Computed values

Ca6ZrS8 in Fm-3m, electrons by r2SCAN + SOC => peak relaxation-time-normalized power factor at 300 K 12 ×10¹⁰ W/(m K² s), peak relaxation-time-normalized power factor at 600 K 32 ×10¹⁰ W/(m K² s), peak relaxation-time-normalized power factor at 900 K 44 ×10¹⁰ W/(m K² s)